Simulation summary

Q: What does DFT-PBEsol give for Zn$_{2}$AuSbO$_{4}$ in #10 (remark: doubtful)?
A: The formation energy is -0.82 eV atom⁻¹.

Q: What does PBE+D3(BJ) give for H$_{2}$Sb$_{2}$TiO$_{6}$ in #164 (at the lattice parameters of H$_{2}$Sb$_{2}$ZrO$_{6}$)?
A: The electron effective mass m* is 0.57 m_0.

Q: What does PBE+D3(BJ) give for rock-salt InAs in Fm-3m?
A: The bulk modulus B$_{0}$ is 70 GPa.
As measured, InAs (Fm-3m) has a bulk modulus of 40.6 GPa (6-coordinate, high-pressure phase).

Task: estimate the PBE+U result for Li2MnVF10 in P-1.
Answer: net spin moment 0.29 μ_B/atom

Task: estimate the DFT (LDA) result for Fe in #225.
Answer: single-crystal elastic constant C44 282.5 GPa, ν$_{H}$ 0.254, polycrystalline longitudinal elastic wave velocity v$_{l}$ 7.985 km s⁻¹, v$_{t}$ (polycrystal) 4.588 km s⁻¹ and Debye temperature from elastic constants 713.8 K
Measurements on Fe (Im-3m) find a Poisson's ratio of 0.288 (300 K), a longitudinal speed of sound of 5960 m/s and a transverse speed of sound of 3224 m/s (293 K, soft iron). Measurements on Fe (phase not stated) find a Debye temperature of 453 K (calorimetric, average over temperature range).

Task: estimate the DFT-PBEsol result for Al$_{2}$GaBN$_{4}$ in #42.
Answer: electron effective mass m* 0.40 m_0

Q: What does DFT-PBE give for MgGaAlO4 in Imma (-1% biaxial strain in the (001) plane)?
A: The electron effective mass m* is 0.32 m_0.

Task: estimate the DFT (LDA) result for ordered Mg$_{0.4}$Zn$_{0.6}$O in #44 (-0.75% isotropic strain within the (001) plane).
Answer: volume 11.5 Å^3/atom